Calculated properties

trigonal C3MoSi3W5 in P31m; PBE (remark: doubtful: it includes the strain energy of another functional's geometry); mixing energy relative to Mo2CSi and W2CSi in the P-6m2 structure -2.268 meV atom⁻¹